We ran r2SCAN on a (001)-oriented Fe3 Pd13 surface [Amm2, no. 38] and found that its surface energy per unit area is 1.76 J m-2.